Simulation summary

Task: estimate the r2SCAN+rVV10 result for Pt(MeCp)Me3 adsorbed on bare Co(0001) (non-dissociative adsorption, θ = 1.19 nm⁻²) (remark: at best metastable, as a reacted form is lower in r2SCAN+rVV10).
Answer: shortest bond from adsorbate C to surface Co 2.24 Å, largest change in Pt-C bond length on adsorption 0.196 Å, largest change in C-C bond length on adsorption 0.054 Å and largest change in C-H bond length on adsorption 0.042 Å

Task: estimate the rev-vdW-DF2 result for the C$_2$H$_2$ adsorbate on the Al/Co-terminated CoAl(110) facet.
Answer: shortest bond from adsorbate C to surface Co 2.03 Å, shortest bond from adsorbate C to surface Al 2.07 Å, C-H bond length within the adsorbate 1.10 Å and C-C bond length within the adsorbate 1.38 Å